formula & symmetry & case & theory & remark & result \\
\hline
Ta$_{4}$C$_{5}$ & I4/m, No. 87 & - & PBEsol & - & volume 11.8 Å³/atom \\
AlIn$_{2}$P$_{3}$ & Pm, No. 6 & neutral P$_{i}$, 24-atom supercell, elemental reference states & r2SCAN+D3(BJ)-ATM & - & energy of formation 3.06 eV \\
(11-20)-oriented Al$_{3}$GaN$_{2}$P$_{2}$ surface & P3m1, No. 156 & film 8.7 angstroms in thickness & HSE06 & - & computed direct gap E$_{g}$,dir 1.876 eV \\
(100)-oriented PtCa$_{2}$O$_{4}$ surface & Pbam, No. 55 & film 8.6 angstroms in thickness & vdW-DF-C09 & doubtful: it includes the strain energy of another functional's geometry & E$_{surf}$ 2.28 J m⁻² \\
V$_{3}$Ti$_{4}$C$_{3}$N$_{4}$ & R3m, No. 160 & Sn$_{Ti}$ (site 1 of 4), 25% Sn substitution & r2SCAN & - & DOS near E$_{F}$ (about ±0.4 eV) 0.447 states/eV per atom \\
In$_{2}$Ni$_{4}$LaCa & Pmm2, No. 25 & - & LDA & - & DOS near E$_{F}$ (about ±0.4 eV) 0.762 states/eV per atom \\
(110)-oriented Heusler InPd$_{2}$Ti surface & - & film 6.7 angstroms in thickness & PBEsol & - & computed electronic band gap 0.00 eV \\
NiRu$_{2}$ & Cmcm, No. 63 & - & mBEEF & doubtful: it includes the strain energy of another functional's geometry & formation energy per atom 0.07 eV per atom \\
AlInTe$_{3}$ & R3m, No. 160 & - & r2SCAN+D3(BJ) & - & volume 29.0 Å³/atom \\
MoOBrCl$_{3}$ & P1, No. 1 & - & HSE06 & - & computed electronic band gap 1.67 eV \\
InPd$_{5}$Ge & P4/mmm, No. 123 & - & optPBE-vdW & - & DOS near E$_{F}$ (about ±0.4 eV) 0.396 states/eV per atom \\
BiSnSr$_{2}$O$_{6}$ & Fm-3m, No. 225 & - & MACE-MPA-0 (machine-learned potential) & - & formation energy per atom -2.08 eV per atom \\
RuCr$_{3}$V$_{2}$Mn$_{2}$ & Pmmm, No. 47 & - & AM05 & doubtful & DOS near E$_{F}$ (about ±0.4 eV) 0.959 states/eV per atom; spin polarization ratio near the Fermi energy 27.66 %; max. atomic spin moment m$_{s}$ 2.219 Bohr magnetons \\
SrCa2Al & P4mm & (110) surface, 5.4 Å film & SevenNet-0 (machine-learned potential) & - & E$_{surf}$ 0.26 J m⁻² \\
TiHf2NbC4 & P2/m & - & PBEsol & - & DOS near E$_{F}$ (about ±0.4 eV) 0.247 states/eV per atom \\
NiPd$_{2}$Co & P-6m2, No. 187 & Pt$_{Ni}$, 1 out of 9 & r2SCAN & - & DOS near E$_{F}$ (about ±0.4 eV) 0.987 states/eV per atom; spin polarization ratio near the Fermi energy -70.98 %; net spin magnetisation per cell 31.96 Bohr magnetons; max. atomic spin moment m$_{s}$ 2.232 Bohr magnetons \\
Al$_{5}$P$_{2}$Sb$_{3}$ & R3m, No. 160 & - & HSE06 & - & computed direct gap E$_{g}$,dir 1.013 eV \\
RhIrTiMg & F-43m, No. 216 & neutral Ir$_{Mg}$, supercell size: 32 atoms & PBEsol & - & DOS near E$_{F}$ (about ±0.4 eV) 0.422 states/eV per atom \\
CuAg$_{2}$AsS$_{4}$ & I-4, No. 82 & Pb$_{Ag}$ (site 1 of 2), 1 out of 8 & r2SCAN+rVV10 & - & substitution energy 0.67 eV \\
Ca2BiAs & P4/mmm & - & r2SCAN+SOC & - & DOS near E$_{F}$ (about ±0.4 eV) 0.446 states/eV per atom \\
NiRh$_{3}$ & Pm-3m, No. 221 & - & PET-OMat-S (machine-learned potential) & - & volume 13.4 Å³/atom \\
Ni3Al & Pmmn & (001) surface, 12.8 Å film & HSEsol & - & vacuum work function 4.87 eV \\
AlNaP$_{2}$Se$_{6}$ & - & neutral V$_{Al}$ in a sheet, supercell size: 40 atoms & HISS & - & computed largest spacing between adjacent energy levels near the Fermi level 2.475 eV; net spin magnetisation per cell 3 Bohr magnetons; max. atomic spin moment m$_{s}$ 0.274 Bohr magnetons \\
Pt$_{4}$Co & - & thin film exposing the (10-11) face, around 7 Å thick, {733} surface in the parent cubic setting, substitutional Ir on the outermost Pt sites & mBEEF & - & vacuum work function 5.65 eV \\
(110)-oriented Ru$_{5}$NbSi$_{4}$ surface & P4/mmm, No. 123 & film 4.1 angstroms in thickness & optB88-vdW & - & vacuum work function 4.97 eV \\
(10-10)-oriented CrHf$_{2}$B$_{6}$ surface & P6/mmm, No. 191 & film 18.4 angstroms in thickness & r2SCAN & - & magnetic moment 0.19 μ_B/atom \\
CdSiAsP & I2$_{1}$2$_{1}$2$_{1}$, No. 24 & - & PBEsol & - & CBM effective mass 0.22 m₀ \\
(001)-oriented Pb$_{2}$O$_{3}$ surface & Pnma, No. 62 & film 11.7 angstroms in thickness & r2SCAN & doubtful: the cells may differ in a second way, such as a distortion that only some of them made, so their differences needn't come from the stated change & IP 5.18 eV \\
Ag$_{6}$La$_{5}$Sr & Cmmm, No. 65 & - & PBEsol & - & K$_{0}$ 54 GPa \\
D022 NbAl3 & I4/mmm & Hg substituting for Al (site 2 of 2), 1 in 27 & HSE06 & - & substitution energy 1.35 eV \\
Sn$_{5}$Mg & P-62m, No. 189 & neutral V$_{Sn}$ (next to 2 Mg and 10 Sn), supercell size: 36 atoms & r2SCAN & doubtful & DOS near E$_{F}$ (about ±0.4 eV) 0.478 states/eV per atom \\
CuBaPS$_{4}$ & I-4, No. 82 & neutral V$_{Cu}$, supercell size: 28 atoms & PBEsol & - & computed largest spacing between adjacent energy levels near the Fermi level 2.090 eV; computed HOMO-LUMO energy gap ΔE$_{HL}$ 0.000 eV \\